DFT results

Formula & Symmetry & Case & experiment & Method & Remark & Result \\
\hline
CrMnSe4 & C2/m & - & - & rVV10 & - & density of states within about 0.2 eV of the Fermi level 0.393 states/eV per atom; spin polarisation near the Fermi level 63.15 %; shear modulus (Hill average) 20.47 GPa; Young's modulus (Hill average) 53.31 GPa; largest spin moment on one atom 3.026 μB; Poisson's ratio (Hill average) 0.302 \\
AsB$_{5}$N$_{4}$ & Imm2, #44 & - & - & vdW-DF3-opt1 & - & density of states within about 0.2 eV of the Fermi level 0.021 states/eV per atom \\
AlPd$_{8}$ & C2/m, #12 & fixed Au$_{8}$Al cell & - & BLYP & doubtful & density of states within about 0.2 eV of the Fermi level 1.268 states/eV per atom \\
GePt$_{3}$Sc & P4mm, #99 & fixed YPt$_{3}$Ge cell & - & r²SCAN+rVV10 & - & density of states within about 0.2 eV of the Fermi level 0.375 states/eV per atom \\
Ca$_{4}$Ga$_{3}$Rh & Pmm2, #25 & - & - & AM05 & - & density of states within about 0.2 eV of the Fermi level 0.596 states/eV per atom \\
RhRu7 & Fm-3m & - & - & GGA-PBEsol & - & density of states within about 0.2 eV of the Fermi level 0.973 states/eV per atom \\
Pt$_{3}$Sn & Fm$\bar{3}$m, #225 & - & - & DFT-LDA & - & density of states within about 0.2 eV of the Fermi level 0.444 states/eV per atom; mean Fermi velocity 7.911 10⁵ m/s \\
O$_{5}$Pd$_{3}$Sr$_{2}$ & Cmmm, #65 & at a pressure of 15 GPa & - & r²SCAN & doubtful & density of states within about 0.2 eV of the Fermi level 0.492 states/eV per atom \\
Ta6V2Au & Immm & - & - & r²SCAN & - & density of states within about 0.2 eV of the Fermi level 0.848 states/eV per atom \\
HfSbV & I4/mmm, #139 & ε$_{biax}$ = -0.5% in the (110) plane & - & vdW-DF-cx & - & density of states within about 0.2 eV of the Fermi level 0.564 states/eV per atom \\
LaMg$_{5}$Sr$_{4}$ & P4/mmm, #123 & - & - & r²SCAN & - & density of states within about 0.2 eV of the Fermi level 0.930 states/eV per atom \\
InAlPSb & P21/m & - & - & HSE & - & density of states within about 0.2 eV of the Fermi level 0.219 states/eV per atom \\
BNi$_{2}$ & I4/mcm, #140 & - & - & BEEF-vdW & - & density of states within about 0.2 eV of the Fermi level 0.636 states/eV per atom \\
AlCoNi & I4mm, #107 & - & - & GGA-PBEsol & - & density of states within about 0.2 eV of the Fermi level 1.427 states/eV per atom; mean Fermi velocity 1.794 10⁵ m/s; spin polarisation near the Fermi level -55.71 %; shear modulus (Hill average) 65.07 GPa; Young's modulus (Hill average) 174.8 GPa; elastic constant C11 225.7 GPa \\
fcc Fe & Fm-3m & - & ordered moment = 0.7 μB (γ, for Fe, neutron diffraction) & MS-B86bl & - & density of states within about 0.2 eV of the Fermi level 1.032 states/eV per atom; mean Fermi velocity 3.483 10⁵ m/s; spin polarisation near the Fermi level -71.37 %; largest spin moment on one atom 2.709 μB \\
B$_{2}$Os & Pmmn, #59 & fixed FeB$_{2}$ cell & - & rSCAN & - & density of states within about 0.2 eV of the Fermi level 0.238 states/eV per atom \\
PdRuSc$_{2}$ & Fm$\bar{3}$m, #225 & - & - & r²SCAN & - & density of states within about 0.2 eV of the Fermi level 0.349 states/eV per atom; mean Fermi velocity 5.075 10⁵ m/s \\
CdSSnTe & I$\bar{4}$m2, #119 & - & - & AM05 & - & density of states within about 0.2 eV of the Fermi level 0.196 states/eV per atom \\
Pd$_{6}$S & R$\bar{3}$m, #166 & - & - & SCAN & - & density of states within about 0.2 eV of the Fermi level 0.827 states/eV per atom \\
RuTa$_{5}$ & Cmmm, #65 & +1.5% shear, axes [010] and [100] & - & GAM & - & density of states within about 0.2 eV of the Fermi level 0.839 states/eV per atom; energy relative to the unstrained cell 1.453 meV/atom; shear stress 1.761 GPa \\
Ba$_{2}$Ni$_{3}$Pt & R$\bar{3}$m, #166 & uniaxial strain ∥ [0001]: +2% & - & HSE & - & density of states within about 0.2 eV of the Fermi level 0.125 states/eV per atom; energy relative to the unstrained cell 1.873 meV/atom; uniaxial stress, positive in tension 1.567 GPa \\
AlBr$_{6}$Ti & R$\bar{3}$, #148 & - & - & rVV10 & - & density of states within about 0.2 eV of the Fermi level 0.544 states/eV per atom; spin polarisation near the Fermi level 99.97 %; largest spin moment on one atom 0.870 μB \\
VAg & P21/m & - & - & r²SCAN & doubtful & density of states within about 0.2 eV of the Fermi level 0.675 states/eV per atom; mean Fermi velocity 3.759 10⁵ m/s \\
Ag$_{5}$Pd$_{4}$ & Immm, #71 & ε$_{biax}$ = +3% in the (100) plane & - & rMS-RPBEl & - & density of states within about 0.2 eV of the Fermi level 0.511 states/eV per atom \\
Pd$_{5}$ReSi & P4/mmm, #123 & - & - & v2-sregTM & - & density of states within about 0.2 eV of the Fermi level 0.709 states/eV per atom; spin polarisation near the Fermi level 45.00 %; largest spin moment on one atom 1.913 μB \\
TiVGe2 & Pmm2 & - & - & GGA-PBEsol & - & density of states within about 0.2 eV of the Fermi level 0.636 states/eV per atom; mean Fermi velocity 4.020 10⁵ m/s; shear modulus (Hill average) 64.87 GPa; Young's modulus (Hill average) 170.0 GPa; Poisson's ratio (Hill average) 0.310; longitudinal speed of sound in a polycrystal 5.871 km/s \\
CdNi$_{7}$ & Fm$\bar{3}$m, #225 & fixed Ni$_{7}$Zn cell & - & TM & - & density of states within about 0.2 eV of the Fermi level 1.109 states/eV per atom; spin polarisation near the Fermi level -67.69 %; largest spin moment on one atom 0.510 μB \\
Al$_{5}$Co$_{4}$Cu & R$\bar{3}$m, #166 & ε$_{biax}$ = +1% in the (0001) plane & - & GGA-PBEsol & - & density of states within about 0.2 eV of the Fermi level 0.567 states/eV per atom; energy relative to the unstrained cell 2.896 meV/atom; mean in-plane stress, positive in tension 3.919 GPa \\
Mn2Fe5Zn & I4/mmm & - & - & optB88-vdW & doubtful & density of states within about 0.2 eV of the Fermi level 1.014 states/eV per atom; spin polarisation near the Fermi level -3.43 %; largest spin moment on one atom 2.232 μB \\
AuRuSc$_{2}$ & Fm$\bar{3}$m, #225 & - & - & r²SCAN & - & density of states within about 0.2 eV of the Fermi level 0.541 states/eV per atom; mean Fermi velocity 6.075 10⁵ m/s; shear modulus (Hill average) 34.18 GPa; Young's modulus (Hill average) 94.68 GPa; elastic constant C11 159.5 GPa; elastic constant C12 125.9 GPa \\
InPSTe$_{2}$ & Imm2, #44 & - & - & OFR2 & doubtful & density of states within about 0.2 eV of the Fermi level 0.331 states/eV per atom \\
GaCoF6 & R-3 & at 5 GPa & - & GGA-PBEsol & - & density of states within about 0.2 eV of the Fermi level 0.735 states/eV per atom; spin polarisation near the Fermi level -100 %; largest spin moment on one atom 3.110 μB \\